When a surface Zn atom (bonded to 3 O, and to N of the adsorbate; 1.6 Å below the adsorbate-free surface's top heavy atom) beside intact adsorbed pyridine on clean amorphous InGaZnO₄ (coverage 0.86 per nm²) is calculated with HSE06 ΔSCF on r2SCAN+rVV10 geometries (remark: its lab check passed, but had no case like this; one small patch, and a learned potential made the glass; its calibration, in a metal, may not carry over), the EB(Zn 2p3/2) (adsorbate-free surface E_vac = 0, calibrated to one experimental line) is 1027.47 eV.

We ran r2SCAN ΔSCF on HSE06 geometries on the mean line of the regular Zn atoms inside the amorphous InGaZn4O7 in a stack of amorphous HfO₂ film on amorphous InGaZn₄O₇ (remark: one small model of the interface) and found that its XPS binding energy of Zn 2p3/2 from the valence-band edge of amorphous InGaZn₄O₇, with single-line calibration to experiment is 1019.96 eV.

We ran HSE06 ΔSCF on r2SCAN+rVV10 geometries on a surface Zn atom (bonded to 3 O, and to N of the adsorbate; level with the adsorbate-free surface's top heavy atom; Zn-O 1.91 to 2.01 Å, Zn-adsorbate N 2.04 Å) beside the adsorbed product of the step Hf(NMe2)4 → Hf(NMe2)3* + NMe2* on pristine wurtzite ZnO(101̄0) (coverage 0.75 per nm²) (remark: its lab check passed, but had no case like this; its calibration, in a metal, may not carry over; the product may have lower forms) and found that its EB(Zn 2p3/2) (adsorbate-free surface E_vac = 0, calibrated to one experimental line) is 1026.13 eV.

We ran r2SCAN ΔSCF on r2SCAN+rVV10 geometries on a surface Zn atom (bonded to 4 S; 3.9 Å below the surface's top heavy atom; one of 3 alike) of zinc-blende ZnS(110), with one H2S for each top Zn, a third of them split into SH and H (remark: its lab check passed, but had no case like this; the surface is metastable, as it has a lower form; its calibration, in a metal, may not carry over) and found that its Zn 2p3/2 core ionization energy (vacuum-level reference, calibrated using one measured peak) is 1026.50 eV.

When a Zn atom (in C2H5Zn; bonded to C, and to O of the surface) of the adsorbed product of the step O-SiMe3* + ZnEt2 → O-ZnEt* + SiMe3Et (earlier: SiMe3(NMe2) binds at O-H and loses NMe2 as HNMe2) on low-cristobalite SiO₂ (101) facet terminated by single silanols at 4.9/nm² (coverage 0.61 per nm²) is calculated with PBEsol ΔSCF on r2SCAN+rVV10 geometries (remark: its lab check passed, but had no case like this; its calibration, in a metal, may not carry over; the product may have lower forms), the EB(Zn 2p3/2) (adsorbate-free surface E_vac = 0, calibrated to one experimental line) is 1028.05 eV.

We ran RPBE ΔSCF on r2SCAN+rVV10 geometries on a Zn atom (in C2H5Zn; bonded to C, and to 3 Ru of the surface) of the adsorbed product of the step ZnEt2 → ZnEt* + Et* on Ru(0001) with one hcp-bound O atom per four top-layer Ru atoms (2×2 periodicity) (coverage 0.99 per nm²) (remark: its lab check passed, but had no case like this; its calibration, in a metal, may not carry over; the product may have lower forms) and found that its Zn 2p3/2 core-level binding energy relative to EF (calibrated against one experimental peak) is 1021.10 eV.

When a Zn atom (in C2H5Zn; bonded to C, and to As of the surface) of reacted ZnEt2 (split into C2H5Zn (on As) and C2H5 (on Ga)) on bare GaAs(110) surface (coverage 0.74 per nm²) is calculated with PBEsol ΔSCF on r2SCAN+rVV10 geometries (remark: its lab check passed, but had no case like this; its calibration, in a metal, may not carry over; other products may be lower), the EB(Zn 2p3/2) (adsorbate-free surface E_vac = 0, calibrated to one experimental line) is 1027.20 eV.

When a Zn atom (in C2H5Zn; bonded to C, and to 3 W of the surface) of reacted ZnEt2 (split into C2H5Zn (on W) and C2H5 (on W)) on bare W(110) (coverage 0.88 per nm²) is calculated with r2SCAN ΔSCF on r2SCAN+rVV10 geometries (remark: its lab check passed, but had no case like this; its calibration, in a metal, may not carry over; other products may be lower), the Zn 2p3/2 core-level binding energy relative to EF (calibrated against one experimental peak) is 1020.95 eV.

When a Zn atom (in CH3Zn; bonded to C, and to Co of the surface) of reacted ZnMe2 (split into CH3Zn (on Co) and CH3 (on Si)) on bare CoSi2(111), ending in a Si-Co-Si trilayer (coverage 0.91 per nm²) is calculated with r2SCAN ΔSCF on r2SCAN+rVV10 geometries (remark: its lab check passed, but had no case like this; its calibration, in a metal, may not carry over; other products may be lower), the Zn 2p3/2 core-level binding energy relative to EF (calibrated against one experimental peak) is 1021.20 eV.

We ran HSE06 ΔSCF on the mean line of the regular Zn atoms inside the amorphous InGa3Zn2O8 in a stack of amorphous HfO₂ film on amorphous InGa₃Zn₂O₈ (remark: one small model of the interface) and found that its XPS binding energy of Zn 2p3/2 from the valence-band edge of amorphous InGa₃Zn₂O₈, with single-line calibration to experiment is 1019.11 eV.

We ran r2SCAN ΔSCF on r2SCAN+rVV10 geometries on a Zn atom (bonded to 2 C, and to 2 Si and Ni of the surface) of intact adsorbed ZnMe2 on bare NiSi(010), in the setting Pnma, whose b is the shortest axis (coverage 0.89 per nm²) (remark: its lab check passed, but had no case like this; the thin slab distorts; the surface is metastable, as it has a lower form; its calibration, in a metal, may not carry over; at best metastable, as a reacted form is lower) and found that its Zn 2p3/2 core-level binding energy relative to EF (calibrated against one experimental peak) is 1021.10 eV.

We ran r2SCAN ΔSCF on r2SCAN+rVV10 geometries on a Zn atom (in ClZn; bonded to Cl, and to 3 Cu of the surface) of reacted ZnCl2 (split into ClZn (on Cu) and Cl (on Cu)) on bare Cu(111) slab (coverage 1.14 per nm²) (remark: its lab check passed, but had no case like this; its calibration, in a metal, may not carry over; other products may be lower) and found that its Zn 2p3/2 core-level binding energy relative to EF (calibrated against one experimental peak) is 1021.40 eV.

We ran PBEsol ΔSCF on HSE06 geometries on the mean line of the regular Zn atoms inside the amorphous InGa3Zn2O8 in a stack of amorphous Al₂O₃ film on amorphous InGa₃Zn₂O₈ (remark: one small model of the interface) and found that its XPS binding energy of Zn 2p3/2 from the valence-band edge of amorphous InGa₃Zn₂O₈, with single-line calibration to experiment is 1019.98 eV.

We ran HSE06 ΔSCF on the mean line of the regular Zn atoms inside the amorphous In3GaZn2O8 in a stack of amorphous Al₂O₃ film on amorphous In₃GaZn₂O₈ (remark: one small model of the interface) and found that its XPS binding energy of Zn 2p3/2 from the valence-band edge of amorphous In₃GaZn₂O₈, with single-line calibration to experiment is 1019.12 eV.

We ran PBEsol ΔSCF on r2SCAN+rVV10 geometries on a Zn atom (bonded to 2 C, and to N of the surface) of intact adsorbed ZnMe2 on β-Si₃N₄(0001) termination carrying 6.0 NH₂ + 6.0 NH per nm² (coverage 0.67 per nm²) (remark: its lab check passed, but had no case like this; its calibration, in a metal, may not carry over) and found that its EB(Zn 2p3/2) (adsorbate-free surface E_vac = 0, calibrated to one experimental line) is 1025.42 eV.